DFT-PBEsol run on 27R-SiC, -2.4% strain along the [11̄00] axis, no transverse cell relaxation finished: orientationally averaged effective hole mass (harmonic average) = 0.679 mₑ, strain-induced change in total energy = 9.578 meV per atom, uniaxial normal stress (compression negative) = -12.45 GPa; vs expt.: SiC (6H, P63mc): hole mass 1 m_e (p-type, Hall measurements)
DFT-PBEsol run on PdP₂ (palladium phosphide) [C2/c], biaxially strained by +1% in the (001) plane (remark: doubtful: the gap is so narrow that the bands may be inverted) finished: orientationally averaged effective hole mass (harmonic average) = 0.797 mₑ
GLLB-SC run on Cs₂HfS₃ (cesium hafnium sulfide) [P2₁/m] (remark: doubtful) finished: orientationally averaged effective hole mass (harmonic average) = 1.008 mₑ
DFT-PBEsol run on TiCO₄ [P6₃mc] (remark: doubtful) finished: orientationally averaged effective hole mass (harmonic average) = 1.681 mₑ
DFT-PBE run on MgCuF₃ (magnesium copper fluoride) [P2/m] (remark: doubtful) finished: orientationally averaged effective hole mass (harmonic average) = 2.693 mₑ
rVV10 run on WSeTe [Cm] finished: orientationally averaged effective hole mass (harmonic average) = 1.196 mₑ
DFT (LDA) run on Rb₂Te (rubidium telluride) [P6₃/mmc] finished: orientationally averaged effective hole mass (harmonic average) = 0.415 mₑ
DFT (LDA) run on PbMgSeTe [P3m1], pressurized to 3 GPa finished: orientationally averaged effective hole mass (harmonic average) = 0.344 mₑ
PBE+D3(BJ) run on CdSnS₂ (cadmium tin sulfide) [R3m], uniaxially strained by -1.5% along [11̄00] finished: orientationally averaged effective hole mass (harmonic average) = 0.428 mₑ, strain-induced change in total energy = 0.676 meV per atom, uniaxial normal stress (compression negative) = -0.481 GPa
DFT-PBE run on Si2N2O [Cmc21], +1% uniaxial strain along [100] finished: orientationally averaged effective hole mass (harmonic average) = 2.198 mₑ, strain-induced change in total energy = 0.970 meV per atom, uniaxial normal stress (compression negative) = 2.752 GPa
DFT-PBE run on Cd₃SeTe₂ [I4̄m2], -3.6% strain along the [100] axis, no transverse cell relaxation finished: orientationally averaged effective hole mass (harmonic average) = 0.121 mₑ, strain-induced change in total energy = 8.850 meV per atom, uniaxial normal stress (compression negative) = -2.342 GPa
DFT (LDA) run on Sc2InAlO6 [R3], +2% biaxial strain in the (0001) plane (remark: doubtful) finished: orientationally averaged effective hole mass (harmonic average) = 1.181 mₑ
mBJ run on YScB₄N₆ [Cm] finished: orientationally averaged effective hole mass (harmonic average) = 1.046 mₑ
DFT-PBE run on GeSnO₃ [Amm2] finished: orientationally averaged effective hole mass (harmonic average) = 1.775 mₑ
DFT-PBE run on HfZr₃O₈ (hafnium zirconium oxide) [Amm2], biaxially strained by -1% in the (001) plane (remark: doubtful) finished: orientationally averaged effective hole mass (harmonic average) = 1.261 mₑ
r2SCAN+D3(BJ) run on CdInS2Br [C2/m] (remark: doubtful) finished: orientationally averaged effective hole mass (harmonic average) = 0.928 mₑ
DFT (LDA) run on ScGa₂BP₄ [Pm] finished: orientationally averaged effective hole mass (harmonic average) = 0.691 mₑ
DFT (LDA) run on TiGe₂O₆ [C222] (remark: doubtful) finished: orientationally averaged effective hole mass (harmonic average) = 3.211 mₑ
revPBE run on monoclinic ZrO2 [P21/c], +1.6% biaxial strain in the (010) plane (remark: doubtful) finished: orientationally averaged effective hole mass (harmonic average) = 2.661 mₑ
DFT-PBEsol run on Ca₂CrO₂Cl₂ [I4/mmm] (remark: not the ground state) finished: orientationally averaged effective hole mass (harmonic average) = 1.780 mₑ
DFT-r2SCAN run on K₄CdP₂ (potassium cadmium phosphide) [R3̄m], +1.6% strain along the [112̄0] axis, no transverse cell relaxation (remark: doubtful) finished: orientationally averaged effective hole mass (harmonic average) = 2.316 mₑ
optB88-vdW run on InGaS₂ (indium gallium sulfide) [P3̄m1] finished: orientationally averaged effective hole mass (harmonic average) = 0.234 mₑ
DFT (LDA) run on perovskite TlMnF₃ finished: orientationally averaged effective hole mass (harmonic average) = 3.454 mₑ, largest local magnetic moment (spin contribution) = 4.764 μ_B; vs expt.: ordered moment 4.9 μB (cubic perovskite, for Mn, 4.2 K, neutron diffraction)
vdW-DF-cx run on NaAgH₂O₂ [Pma2] (remark: doubtful) finished: orientationally averaged effective hole mass (harmonic average) = 2.520 mₑ